HSE12s predicts that CsRbHCl [R3m] has a theoretical band gap of 4.17 eV.